Simulation summary

Task: estimate the r2SCAN result for an O atom (bonded to 1 In, 1 Ga and 1 Zn; 2.44 Å from the defect) at an O vacancy holding one H (charge -1; as H on metal; the missing O was bonded to 1 Ga and 2 Zn; nearest metals Ga at 1.6 Å, Zn at 2.4 Å, Zn at 2.8 Å, Zn at 3.3 Å and Ga at 3.3 Å) in low-density a-InGaZnO4 (ρ = 5.53 g/cm³) (remark: not checked against measurements; a learned potential made the glass; metals trap two of the electrons, and in HSE06 such forms are almost never as stable as charge +1; without the cell's charged background, about 0.2 eV higher per unit of positive charge; with the core hole its sign may differ).
Answer: initial-state oxygen 1s core-electron binding energy minus its mean value in the film without defects -0.14 eV and initial-state contribution to the O 1s binding energy shift, referenced to the same atom with no defect present -0.10 eV